Compound	Case	Theory	Remark	Result
bare W(110) slab	reaction Si(OH)(OtBu)3 → Si(OtBu)3* + OH* (Si(OH)(OtBu)3 = tris(tert-butoxy)(hydroxy)silane) at a full inhibitor layer of (dimethylamino)trimethylsilane (bound by SiMe3(NMe2) → SiC5H14N* + ½ H2; 2.0 per nm²), less one molecule per cell,, surface cell area 1.48 nm², p = 10 Pa	transition-state theory on r2SCAN+rVV10	not checked against measurements; with estimated vibrations	Arrhenius activation energy of the surface reaction starting from the adsorbed state at 250 °C 1.13 eV; log10(A / s⁻¹) for the reaction from the adsorbed state at 250 °C 11.5; log10 of the rate constant from the adsorbed state in s⁻¹ at 250 °C 0.5; decadic logarithm of the reverse reaction rate constant, k in s⁻¹, at 250 °C 1.4; log10 of the forward rate per site in s⁻¹ at 250 °C, ignoring the reverse reaction -2.4
bare CoSi₂(111) slab with a Si-Co-Si top trilayer	reaction aniline → NHPh* + H* (by N-H scission), surface cell area 1.10 nm², p = 10 Pa	transition-state theory on r2SCAN+rVV10	this method missed its lab check on sticking probabilities; assumes that the H is carried off; with estimated vibrations	base-10 logarithm of the per-site net rate in s⁻¹ at 150 °C, assuming no competing reactions 3.7; base-10 logarithm of the per-site net rate in s⁻¹ at 250 °C, assuming no competing reactions 3.4; base-10 logarithm of the per-site net rate in s⁻¹ at 350 °C, assuming no competing reactions 2.9; base-10 logarithm of the per-site net rate in s⁻¹ at 450 °C, assuming no competing reactions 2.4
bare Cu(110) slab	reaction C5H14NSi* → CH2* + C4H12NSi* at a full inhibitor layer of (dimethylamino)trimethylsilane (bound by SiMe3(NMe2) → SiC5H14N* + ½ H2; 1.9 per nm²), 1.08 nm² surface unit cell	transition-state theory on r2SCAN+rVV10	this method missed its lab check on layers' densities and losses; faster ways of decomposing weren't searched; the product can fall back, so it assumes a further step that takes 1 s; the products may lie far above their lowest places; the saddle may be that of another motion; with estimated vibrations	base-10 logarithm of the per-site net rate in s⁻¹ at 150 °C, assuming no competing reactions -13.2; base-10 logarithm of the per-site net rate in s⁻¹ at 250 °C, assuming no competing reactions -10.7; base-10 logarithm of the per-site net rate in s⁻¹ at 350 °C, assuming no competing reactions -8.9; base-10 logarithm of the per-site net rate in s⁻¹ at 450 °C, assuming no competing reactions -7.7
α-cristobalite SiO₂(101) surface with 4.9 Si-H groups per nm²	methoxo(methyl)bis(methylcyclopentadienyl)hafnium adsorbed, 1.63 nm² surface unit cell	r2SCAN+rVV10	not checked against measurements	energy of molecular adsorption, with negative values meaning bound -0.60 eV